Calculated properties

crystal & case & functional & remark & smallest W-Ir spacing around the W solute [Å] & Bader charge on the W solute atom [e] & Hirshfeld magnetic moment of the W solute [Bohr magnetons] & W solute Voronoi volume [Å³] \\
\hline
W at the Ir(111)/3C-SiC(111) coincidence interface with Si-terminated SiC & optimal segregation site, A = 0.77 nm² per solute, coincidence lattice of 4:3 surface meshes, azimuthal rotation 30°, SiC strained by 1.9% and 1.9% & r²SCAN & an idealized interface, with no sites tried inside the SiC & 2.64 & 1.38 & 0.00 & 14.0 \\